Calculated properties

Ga2NbSc(110) surface (space group No. 123), d_slab = 10.2 Å
functional: DFT-PBEsol
avg. NN distance rNN: 2.812 Å
vertical distance between the film's topmost and bottommost nuclei: 8.544 Å
smallest interatomic separation: 2.724 Å

8H-zinc sulphide, Se-on-S substitution (site 1 of 4), 1 in every 24 substituted
functional: SevenNet-0 (machine-learned potential)
substitutional energy: 0.3 eV

VTa3O10 (space group No. 38), N-on-O substitution (site 2 of 6), 5% N substitution
functional: DFT-PBEsol
lattice constant a: 7.066 Å
unit cell dimension b: 7.057 Å
cell length c: 9.331 Å
average distance from the dopant site to its 2 nearest neighbors: 1.952 Å
relative change in mean atomic volume: 1.572 %

InGaAl2Sb4 (space group R3m)
functional: PET-MAD-S 1.6 (machine-learned potential)
B0: 48 GPa

Cd2HfZrO6 (space group R3)
functional: DFT (LDA)
electron effective mass: 0.39 m_e

TiSi3O8 (space group No. 71)
functional: DFT-PBEsol
mean separation ⟨d⟩ between silicon and its 6 closest neighbors: 1.804 Å

Fe2Cr (space group No. 164)
functional: DFT-PBEsol
mean atomic volume: 11 Å³ per atom

LaIrGe3 (space group I4mm), (100) surface, 4.5 Å film
functional: DFT-r2SCAN
E_vac − EF: 4.3 eV

AlTi2C MAX phase, Zr-on-Ti substitution, 1 in every 16 substituted
functional: DFT-PBEsol
substitutional energy: 0.4 eV

SrAuSi3 (space group I4mm), (100) surface, 4.4 Å film
functional: DFT-PBEsol
DOS within ~0.2 eV of EF: 0.533 states/eV per atom

GaAs (gallium arsenide), (110)-oriented film, thickness: approx. 10 Å
functional: DFT-PBE
lattice constant a: 4.079 Å
unit cell dimension b: 5.768 Å
avg. NN distance rNN: 2.477 Å
thickness t measured between outermost atomic centres: 8.579 Å

Hf2S (dihafnium sulfide) (space group No. 194), neutral N interstitial defect, periodic cell with 24 atoms
functional: DFT-PBE
DOS within ~0.4 eV of EF: 0.391 states/eV per atom

CO2 (carbon dioxide) (space group No. 152), (0001) surface plane, d_slab = 4.6 Å
functional: DFT-PBEsol
avg. NN distance rNN: 1.290 Å
vertical distance between the film's topmost and bottommost nuclei: 4.587 Å
smallest interatomic separation: 1.184 Å

double perovskite ReLiSr2O6 (space group No. 225)
functional: DFT-PBE
formation energy from the elements: -2.3 eV per atom

SnGeSeTe (space group P21/m), sheet, 1 layer
functional: HSE06@PBE
calculated VBM–CBM gap: 1.2 eV

clausthalite (lead selenide), (110) surface plane, d_slab = 17.4 Å
functional: DFT (LDA)
E_surf: 0.5 J/m^2